Calculated properties

At the r2SCAN molecular dynamics level, the recoil ejection of Al(NH3) from the surface of AlN(0001) with 3/4 ML NH2 and 1/4 ML NH3 on the Al top layer (kick along the outward normal to the group Al(NH3) as a whole, which has 3 Al-N bonds to the surface and whose Al lies 2.54 Å below the highest atom, 1.00 nm² cell at 0 K) (remark: not checked against measurements) shows an estimated outward kinetic energy Ek retained by the aluminum atom after ejection by a recoil of 23.66 eV of 0.29 eV and an estimated outward kinetic energy Ek retained by the aluminum atom after ejection by a recoil of 24.96 eV of 1.27 eV.